DFT results

Os/ZnTe (001) Schottky junction by r2SCAN → γ_int 2.13 J m-2
In/AlSb (001) Schottky junction by r2SCAN → γ_int 0.33 J m-2
ScIr/β-Ga₂O₃ (2̄01) Schottky junction by r2SCAN → γ_int -1.03 J m-2
PtPb₄/6H-SiC (0001̄) Schottky junction by r2SCAN → γ_int 1.46 J m-2